The reaction OH(surface) + HCl(g) → Cl(surface) + H2O(g) on Cl-exchanged OH,H-co-terminated Ge(100)-(2×1) (one OH and one H per dimer, every OH on the same side of the row) with 1.6 OH per nm² converted to Cl (cell area 1.28 nm²) was studied in HSE06//r²SCAN+rVV10 (remark: r2SCAN+rVV10 missed its lab check on metals), where its coverage-averaged reaction energy, 0 → this coverage equals -0.62 eV and its ΔEr averaged over the coverage interval starting at 0.8 nm⁻² and ending at this coverage equals -0.62 eV. Within r²SCAN+rVV10, the reaction HI(g) → I(surface) + 1/2 H2(g) on clean Ru(0001) surface after uptake of 11.9 I atoms/nm² (cell area 0.76 nm²) (remark: this method missed its lab check; a rebuilt layer, which a real surface needn't reach) is found to have a coverage-averaged reaction energy, 0 → this coverage of -1.22 eV. The reaction O(surface) + F2(g) → 2 F(surface) + 1/2 O2(g) on F-modified m-ZrO2(001) with 7.5 nm⁻² bridge-bonded F, after 2:1 F-for-O substitution of 1.9 O nm⁻² (cell area 1.07 nm²) was studied in rev-vdW-DF2//r²SCAN+rVV10 (remark: not checked against measurements; a rebuilt layer, which a real surface needn't reach), where its coverage-averaged reaction energy, 0 → this coverage equals -4.58 eV. The reaction HF(g) → F(surface) + 1/2 H2(g) on F-saturated Si(111) (one F bonded to each top Si atom) after 3.5 F per nm² has been adsorbed (cell area 1.15 nm²) was studied in r²SCAN+rVV10 (remark: this method missed its lab check on metals; a rebuilt layer, which a real surface needn't reach), where its coverage-averaged reaction energy, 0 → this coverage equals -1.01 eV. The reaction O(g) → O(surface) on initially bare Au(111), after adsorbing 3.4 O per nm² (0.87 nm² cell) was studied in rev-vdW-DF2//r²SCAN+rVV10 (remark: r2SCAN+rVV10 missed its lab check; a rebuilt layer, which a real surface needn't reach), where its coverage-averaged reaction energy, 0 → this coverage equals -3.19 eV. Within r²SCAN+rVV10, the reaction Cl(g) → Cl(surface) on initially bare 4H-SiC(11-20), after adsorbing 3.7 Cl per nm² (1.07 nm² cell) (remark: this method missed its lab check on metals) is found to have a coverage-averaged reaction energy, 0 → this coverage of -3.76 eV. Within r²SCAN+rVV10, the reaction S(g) → S(surface) on initially unpassivated ZrN(100) with sulfur adsorbed to an areal density of 4.8 atoms/nm² (cell area 0.84 nm²) (remark: not checked against measurements; a rebuilt layer, which a real surface needn't reach) is found to have a coverage-averaged reaction energy, 0 → this coverage of -4.91 eV. Within HSE06//r²SCAN+rVV10, the reaction N(surface) + 3/2 F2(g) → 3 F(surface) + 1/2 N2(g) on GaN(0001), with three F for every four top Ga atoms, after replacing 5.7 N per nm² by 3 F each (1.05 nm² cell) (remark: not checked against measurements; a rebuilt layer, which a real surface needn't reach; the polar slab has an unscreened field) is found to have a coverage-averaged reaction energy, 0 → this coverage of -9.67 eV. The reaction 1/2 Br2(g) → Br(surface) on clean Pd(111) surface after uptake of 7.6 Br atoms/nm² (cell area 0.79 nm²) was studied in r²SCAN+rVV10 (remark: this method missed its lab check; a rebuilt layer, which a real surface needn't reach; its electronic state is in doubt; r2SCAN+rVV10's magnetism here may be an artefact), where its coverage-averaged reaction energy, 0 → this coverage equals -1.58 eV and its ΔEr averaged over the coverage interval starting at 5.1 nm⁻² and ending at this coverage equals -0.58 eV. Within r²SCAN+rVV10, the reaction H2O(g) → O(surface) + H2(g) on clean Rh(111) surface after uptake of 8.0 O atoms/nm² (cell area 0.75 nm²) (remark: this method missed its lab check; r2SCAN+rVV10's magnetism here may be an artefact) is found to have a coverage-averaged reaction energy, 0 → this coverage of 0.48 eV. Within RPBE//r²SCAN+rVV10, the reaction H2O(g) → O(surface) + H2(g) on initially bare Nb(110), after adsorbing 4.3 O per nm² (0.92 nm² cell) (remark: r2SCAN+rVV10 missed its lab check) is found to have a coverage-averaged reaction energy, 0 → this coverage of -2.15 eV. The reaction H(surface) + HCl(g) → Cl(surface) + H2(g) on diamond(111), with one H on each top C atom, after replacing 1.1 H per nm² by Cl (cell area 0.88 nm²) was studied in RPBE//r²SCAN+rVV10 (remark: r2SCAN+rVV10 missed its lab check on metals), where its coverage-averaged reaction energy, 0 → this coverage equals 0.98 eV.